Calculations on a Re atom occupying an In lattice site in c-indium(III) oxide (most favourable atomic arrangement for each defect charge) with DD-r²SCAN (remark: the supercell may bias an open shell's anisotropy; not checked against measurements) yield a slope of the formation energy with tensile biaxial strain in the (001) plane (charge +2, Fermi level at the valence band top, minimum over orientations) of 25 meV/%, a slope of the formation energy with tensile biaxial strain in the (001) plane (charge +2, Fermi level at the valence band top, maximum over orientations) of 39 meV/%, a slope of the formation energy with tensile strain under uniaxial stress along [110] (charge +2, Fermi level at the valence band top, minimum over orientations) of 8 meV/% and a slope of the formation energy with tensile strain under uniaxial stress along [110] (charge +2, Fermi level at the valence band top, maximum over orientations) of 13 meV/%.
With HSE06 on r²SCAN geometries, we obtain for an O atom (bonded to 4 Zn; 3.67 Å from the defect) at an O vacancy holding one H (charge +1; as H on metal; the missing O was bonded to 1 Ga and 3 Zn; nearest metals Zn at 1.8 Å, Zn at 1.9 Å, Zn at 2.3 Å, Ga at 2.8 Å and Zn at 3.3 Å) in a-InGaZnO (In:Ga:Zn = 1:3:6) (remark: such values missed their lab check; a learned potential made the glass) a quadrupole coupling C_Q of ¹⁷O of 2.72 MHz.
With r²SCAN with HSE06 band edges, we obtain for an Ag atom occupying a Si lattice site in 3C-silicon carbide (dopant-favourable growth limit, (Δμ_Ag, Δμ_Si) = (0, -0.59) eV with respect to the elements) (remark: not converged with the cell's size; an unsure finite-size correction; not checked against measurements) a formation energy with Fermi level at valence band top (charge -3) of 13.01 eV.
Calculations on AlH(N(CH3)3)* → AlH* + N(CH3)3* on the Al-terminated Al3Ta(110) surface with RPBE//rev-vdW-DF2 (remark: this method puts whole depositions too far uphill) yield a reaction energy (each species adsorbed separately) of 0.17 eV.
Calculations on a pair made of an O atom occupying a N lattice site and an O atom occupying a N lattice site in β-silicon nitride (charge 0, C1 symmetry, local vibrational mode: the only one, an asymmetric Si-O-Si stretch) with r2SCAN (remark: the structure may be metastable in r2SCAN; may lie within the host's longitudinal optical band) yield a share of the mode's kinetic energy (on the defect's O with the shorter distance to its nearest Si) of 0.61, a share of the mode's kinetic energy (on a Si 1.61 Å from the defect's O) of 0.10, a share of the mode's kinetic energy (on a nearby N) of 0.08, a share of the mode's kinetic energy (on a Si 1.62 Å from the defect's O) of 0.04 and an angle of the motion from the c axis (for the defect's O with the shorter distance to its nearest Si) of 84 degrees.
Calculations on scission of surface-bound Ir(CH2CHCH2)(CO) into surface-bound Ir(CH2CHCH2) and CO on Ir(111) with rev-vdW-DF2 (remark: this method missed its lab check) yield an activation barrier from the adsorbed reactant of 0.22 eV.
Calculations on dissociative electron attachment to gas-phase SiFClBr2 yielding SiClBr2⁻ + F with ωB97M-V//ωB97X-D3(BJ) (remark: not checked against measurements) yield a thermochemical threshold energy at 0 K of 3.34 eV.
With rev-vdW-DF2 with HSE06 band edges, we obtain for Mn on Zn's site in ZnInGaO4 in R3m (with the pure elements as reservoirs) (remark: not checked against measurements) a formation energy with Fermi level in mid gap of -1.21 eV and a most stable charge with Fermi level in mid gap of 2 e.
Calculations on (Li, P)-codoped w-AlN with Li on 8.33% and P on 8.33% of cation sites (zero pressure, one Al40Li4P4N48 SQS, single-domain state) with LDA (remark: not checked against measurements) yield a piezoelectric constant e33 of 1.49 C/m², a piezoelectric constant e31 of -0.62 C/m², a piezoelectric constant e15 of -0.33 C/m² and a piezoelectric constant e31,f of a clamped film of -1.18 C/m².
Calculations on the reaction AlH3(N(CH3)3)(g) + RuO4(g) → RuAl(s) + 1/6 N(CH3)3(g) + 5/6 CH3NCH2(g) + 5/6 CO(g) + 19/6 H2O(g) with ωB97M-V with measured sublimation enthalpies and rev-vdW-DF2's formation energy of the solid (remark: this method missed its lab check) yield a reaction enthalpy at 298 K of -8.66 eV.
With rev-vdW-DF2, we obtain for Cu substituting for one Rh atom in the first layer of the Rh(100) surface (remark: this method missed its lab check on pure metals) a substitution energy (Cu taken from solid Cu, Rh returned to solid Rh) of -0.16 eV and a segregation energy (from the like site 3.7 Å deep, negative if this site is favored) of -0.57 eV.
With PBE0-D3(BJ)//ωB97X-D3(BJ), we obtain for the gas-phase dissociative electron attachment e⁻ + ZnH(hmds) → ZnH⁻ + hmds (hmds: bis(trimethylsilyl)amido) (remark: not checked against measurements) a thermochemical threshold energy at 0 K of 3.11 eV.
Calculations on Ta(NH3)I4* decomposition to TaI4* and NH3* over the N-terminated (10-11) facet of epsilon-TaN with rev-vdW-DF2 (remark: this method puts whole depositions too far uphill) yield a reaction energy (each species adsorbed separately) of -0.55 eV.
Calculations on the reaction Al(CH3)Cl2* → AlCl2* + CH3* on Al-terminated γ-TiAl(110) with r²SCAN+rVV10//rev-vdW-DF2 (remark: this method puts whole depositions too far uphill; the slab's lower magnetic state isn't used) yield a reaction energy (each species adsorbed separately) of 0.39 eV.
With RPBE-D3//r²SCAN+rVV10, we obtain for hexafluoroacetylacetone (enol) adsorbed on bare β-Ga2O3(010) (coverage 0.73 per nm², intact) (remark: not checked against measurements; the surface is metastable, as it has a lower form; at best metastable, as a reacted form is lower in r2SCAN+rVV10; a bond of the surface opens) an adsorption energy (negative if bound) of -1.41 eV.
Calculations on the nearest metal to an H on metal at interstitial H (charge -1) in a-InGaZnO (In:Ga:Zn = 2:1:1) with HSE06 on r²SCAN geometries (remark: such values missed their lab check, which had only other elements; a learned potential made the glass; some sites include a lasting rearrangement of the glass; most sites probably have a lower form) yield a size of the quadrupole coupling C_Q of ¹¹⁵In (mean over 10 sites where that is In) of 255 MHz, a size of the quadrupole coupling C_Q of ¹¹⁵In (lowest of 10 sites where that is In) of 154 MHz, a size of the quadrupole coupling C_Q of ¹¹⁵In (highest of 10 sites where that is In) of 416 MHz, a scatter (1σ) of the size of the quadrupole coupling C_Q of ¹¹⁵In (over 10 sites where that is In) of 77 MHz, a size of the quadrupole coupling C_Q of ¹¹⁵In (mean over the 3 sites where it's bonded to 4 O and 1 H) of 270 MHz and a size of the quadrupole coupling C_Q of ¹¹⁵In (mean over the 6 sites where it's bonded to 5 O and 1 H) of 256 MHz.
Calculations on the band of the rock of GeH3 bonded to Si (mixed with the rock of GeH3 bonded to Ge; motion of the slab's own bonds; 2 modes per cell) at the reacting site after the step Ge2H6(g) → GeH3* + GeH3* (at neighbouring atoms of two dimers in one row (bare Si and bare Ge)) on otherwise H-covered Si(001)-2×1 (2.4 nm² cell) with PBEsol (remark: the product may have lower forms) yield a harmonic wavenumber (intensity-weighted mean) of 452 cm-1.
Calculations on the reaction Ru(EtCp)* + H2 → RuH* + EtCpH on methylated amorphous SiO2 (a model of SiOCH), with 2.8 Si-CH3 and 1.4 OH per nm², carrying the product of O-H* + Ru(EtCp)2 → O-Ru(EtCp)* + EtCpH (in-plane cell area 1.45 nm², pressure of the gas 10 Pa) with transition-state theory on r²SCAN+rVV10 (remark: not checked against measurements; one patch of a glass that a learned potential made; the precursor's own reaction is doubtful; the slab may have a lower form) yield a Arrhenius activation energy of desorption of the gaseous product (250 °C) of 1.81 eV, a log10 of the prefactor of desorption of the gaseous product in s⁻¹ (250 °C) of 19.1 and a log10 of the rate constant of desorption of the gaseous product in s⁻¹ (250 °C) of 1.6.
With r2SCAN, we obtain for a Si dangling bond (backed by three Si) near the interface of HfO2/SiO2 on Si(001) (model 2) (0.6 Å deep in Si, interface 4, bottom Si(001)/SiO2 interface) (remark: one site in one model; the same calculation in HSE06 failed its lab check) an effective correlation energy U (charge 0) of 0.82 eV.
With HSE06, we obtain for V_N near the interface of coherently strained Al0.25Ga0.75N on GaN(0001) (interface 2: N-polar GaN(000-1) against Al0.25Ga0.75N, site 3.6 Å into GaN with 4 Ga neighbours) (remark: one site in one model; a metastable level; this method missed its lab check) a vertical level above valence band of GaN (charge +2 to +1) of 1.36 eV, a relaxation energy after the vertical transition (charge +2 to +1) of 0.95 eV, a vertical level above valence band of GaN (charge +1 to +2) of -0.38 eV, a relaxation energy after the vertical transition (charge +1 to +2) of 0.79 eV and a mass-weighted displacement ΔQ between the charge states (+2/+1) of 3.7 amu^½ Å.
Calculations on electron-impact ion-pair formation of N⁺ and I⁻ from gas-phase NI with B2GP-PLYP-D3(BJ)//ωB97X-D3(BJ) (remark: not checked against measurements) yield a thermochemical threshold energy at 0 K of 13.10 eV.
Calculations on the reaction MoOBr4* → MoOBr3* + Br* on Si-terminated tetragonal MoSi2(112) with r²SCAN+rVV10//rev-vdW-DF2 (remark: this method puts whole depositions too far uphill; the surface itself rearranges) yield a reaction energy (each species adsorbed separately) of -1.51 eV.
Calculations on the gas-phase dissociative ionization e⁻ + CF3Br → CF3⁺ + Br + 2 e⁻ with B2GP-PLYP-D3(BJ)//ωB97X-D3(BJ) (remark: this method's mean absolute error is over its lab check's limit) yield a thermochemical threshold energy at 0 K of 11.92 eV.
Calculations on the gas-phase ligand exchange Ir(acac)(cod) + BH3 → IrH(cod) + BH2OC(CH3)(CHC(CH3)(O)) (acac: acetylacetonate, cod: 1,5-cyclooctadiene) with transition-state theory with Eckart tunneling on ωB97M-V//ωB97X-D3(BJ) (remark: not checked against measurements; overstated, as the saddle lies below the reactants; the pair may be trapped as a complex) yield a log10 of the reaction probability per collision (100 °C, high-pressure limit) of -1.1, a log10 of the reaction probability per collision (200 °C, high-pressure limit) of -0.8, a log10 of the reaction probability per collision (300 °C, high-pressure limit) of -1.2 and a log10 of the reaction probability per collision (400 °C, high-pressure limit) of -1.6.